Computed values

[DFT-PBE] trigonal InGaAl₂N₄ (space group No. 156): unit-cell edge length a = 3.250 angstrom, lattice parameter c = 10.67 angstrom, density = 5.010 g/cc, mean nearest-neighbour (NN) spacing = 1.943 angstrom, shortest Al nearest-neighbour distance = 1.880 angstrom, longest Al bond length in the first coordination shell = 1.960 angstrom